Computed values

With DFT-r2SCAN, we obtain for an Al–F defect pair (Al(Ge)–F(i)) in Ge (at the experimental lattice parameters, charge state 0) (remark: such values missed their lab check; one k-point can split like atoms by about 0.3 eV) an initial-state Ge 2p binding-energy shift from the perfect crystal (one atom 3.9 Å from the defect's centre, the higher in value of 2 sorts there) of 0.08 eV, an initial-state Ge 2p binding-energy shift from the perfect crystal (one atom 4.3 Å from the defect's centre) of 0.10 eV, an initial-state Ge 2p binding-energy shift from the perfect crystal (mean over 2 atoms 4.4 Å from the defect's centre, the 3rd highest in value of 3 sorts there) of -0.12 eV, an initial-state Ge 2p binding-energy shift from the perfect crystal (one atom 4.4 Å from the defect's centre, the 2nd highest in value of 3 sorts there) of -0.09 eV and an initial-state Ge 2p binding-energy shift from the perfect crystal (one atom 4.4 Å from the defect's centre, the highest in value of 3 sorts there) of 0.10 eV.

With HISS, we obtain for Li on Zn's site in InGaZnO4 (P2/m) (with its cations ordered, net spin 1 μB at charge 0 and 0 μB at charge -1) (remark: from an extrapolated curve; such barriers missed their lab check, and real ones can be far lower) a Marcus capture barrier (electron capture at charge 0) of 0.27 eV, a classical capture barrier from the configuration-coordinate curves (hole capture at charge -1) of 0.03 eV and a Marcus capture barrier (hole capture at charge -1) of 0.02 eV.

Calculations on W at the coincidence interface of Ru(0001) with β-Si3N4(0001) (A = 1.58 nm² per solute, coincidence lattice of 25:3 surface meshes, azimuthal rotation 30°, Si3N4 strained by 2.6% and 2.6%) with DFT-r2SCAN (remark: this method missed its lab check; an idealized interface, with no sites tried inside the Si3N4; may not be fully relaxed) yield a Rice-Wang change in the work of separation per solute atom (negative if embrittling) (solute on the Ru fracture surface) of 0.06 eV and a change in the work of separation per area (solute on the Ru fracture surface) of 0.01 J/m².

With DFT-r2SCAN, we obtain for rhombohedral Mg2Ni3P (R-3m) a lattice constant a (hexagonal axes) of 4.932 Å and a lattice constant c (hexagonal axes) of 10.768 Å.

With r2SCAN+rVV10, we obtain for monoclinic (P21/c) HfO2 with In on 18.8% of the cation sites and compensating vacancies on 4.69% of the O sites (stress-free, one quasi-random Hf26In6O61 cell) a monoclinic angle of 99.0 degrees and a volume per cation site of 34.69 Å³.

Calculations on gaseous TaOF (name: fluorooxotantalum) with ωB97M-V//ωB97X-D3(BJ) (remark: spin-contaminated) yield a ground-state spin multiplicity of 1.

With RPBE, we obtain for Cl substituting for Si at the (111) twin boundary in MnP-type NiSi (0.88 solute atoms per nm²) (remark: not checked against measurements) a segregation energy from the same sort of site in bulk NiSi (negative if bound) (most stable site) of -0.60 eV.

With a mean-field microkinetic model on r2SCAN+rVV10//rev-vdW-DF2 (worse than guessing on published processes), we obtain for thermal ALD of Rh on Rh(111) using sequential pulses of Rh(Me-amd)(CO)2, O2 and H2 (doses: 10 Pa for 2 s then 100 Pa for 10 s then 100 Pa for 10 s, with 5 s purges, Me-amd: N,N'-dimethylacetamidinate) (remark: this model missed its lab check; depends on steps whose barriers are unknown; the model has no sink for the precursor's carbon, so any that stays limits growth; the slab's lower magnetic state isn't used; unlimited, CVD-like growth from an endless supply of gas, with solid C favoured) a net Rh growth per cycle (400 °C) of 12 atoms/nm².